We ran PBE on the (110) face of Mn-Co-Pd compound MnCo2Pd (No. 99) (thickness t = 7.8 Å) and found that its net magnetization is 1.9 Bohr magnetons per atom.

We ran PBE on a neutral Ca vacancy in Ca2Ge (I4/mmm) (under +1.5% of biaxial strain in the (001) plane, 24-atom cell) and found that its average nearest-neighbor outward relaxation at the defect site is 0.114 Å and its greatest distance moved by any host atom is 0.202 Å.